First-principles data

crystal	symmetry	functional	result
tetragonal ScMg₂CSb	P4/mmm	LAK	density 4.23 g/cm³; states at Fermi level 0.10 per eV per atom
trigonal TlPt₂Se₃	P-3m1	r2SCAN+rVV10	static dielectric constant 24